Calculated properties

Mg2ScO2(BO3) (space group No. 55); r2SCAN; energy separation between the two highest valence bands: 0.00 eV
NaLiSr2Br6 (space group No. 146); r2SCAN+rVV10; energy separation between the two highest valence bands: 0.00 eV
C11H10MoNO4Pt (space group No. 2); r2SCAN+rVV10; energy separation between the two highest valence bands: 0.00 eV
NaPb2BiSe4 (space group No. 10); r2SCAN+rVV10; energy separation between the two highest valence bands: 0.70 eV
RbMgScCl6 (space group P-31c); r2SCAN+rVV10; energy separation between the two highest valence bands: 0.00 eV
AlAs (space group No. 136); r2SCAN; energy separation between the two highest valence bands: 0.00 eV
Y3GeO5(OH)3 (space group No. 11); r2SCAN; energy separation between the two highest valence bands: 0.02 eV
AgHg2AsO4 (space group No. 55); r2SCAN; energy separation between the two highest valence bands: 0.40 eV
CsSbClF3 (space group I-42m); r2SCAN; energy separation between the two highest valence bands: 0.57 eV
C3H3F3N4 (space group No. 14); r2SCAN+rVV10; energy separation between the two highest valence bands: 0.00 eV
K4P2O6·4H2O (space group No. 9); r2SCAN; energy separation between the two highest valence bands: 0.00 eV
BaCa3(CO3)4 (space group R32); r2SCAN; energy separation between the two highest valence bands: 0.24 eV
TlDyS2 (space group No. 166); r2SCAN+rVV10; energy separation between the two highest valence bands: 1.04 eV
Cs2TiO3 (space group No. 63); r2SCAN; energy separation between the two highest valence bands: 0.03 eV
Rb2ZnTe2 (space group Ibam); r2SCAN+rVV10; energy separation between the two highest valence bands: 0.00 eV
TlBr2 (space group No. 88); r2SCAN+rVV10; energy separation between the two highest valence bands: 0.03 eV
C2H3AgN4 (space group C2/c); r2SCAN+rVV10; energy separation between the two highest valence bands: 0.00 eV
Na2AgPS4 (space group Pmn21); r2SCAN; energy separation between the two highest valence bands: 0.35 eV
BaHgCr2O8 (space group R-3); r2SCAN; energy separation between the two highest valence bands: 0.03 eV
Na2AgPaTe4 (space group No. 10); r2SCAN+rVV10; energy separation between the two highest valence bands: 0.23 eV
C10H12O3 (space group No. 2); r2SCAN+rVV10; energy separation between the two highest valence bands: 0.00 eV
Nd2TeS2 (space group No. 164); r2SCAN+rVV10; energy separation between the two highest valence bands: 0.26 eV
Rb3Sc2Cl9 (space group No. 167); r2SCAN+rVV10; energy separation between the two highest valence bands: 0.09 eV
NaBaInSe3 (space group No. 63); r2SCAN+rVV10; energy separation between the two highest valence bands: 0.00 eV
CaTaNbO6 (space group No. 163); r2SCAN; energy separation between the two highest valence bands: 0.00 eV
BiSc3S6 (space group No. 11); r2SCAN; energy separation between the two highest valence bands: 0.07 eV
Sr2GaRhO5 (space group Cmc21); r2SCAN; energy separation between the two highest valence bands: 0.00 eV
GeAs2Se4 (space group No. 166); r2SCAN+rVV10; energy separation between the two highest valence bands: 0.27 eV
Sm3Sb5O12 (space group No. 217); r2SCAN; energy separation between the two highest valence bands: 0.00 eV
C12H18ClIrO (space group No. 2); r2SCAN+rVV10; energy separation between the two highest valence bands: 0.02 eV
K3NdTb2Te6 (space group No. 12); r2SCAN+rVV10; energy separation between the two highest valence bands: 0.00 eV
RbIBr4 (space group C2/c); r2SCAN+rVV10; energy separation between the two highest valence bands: 0.09 eV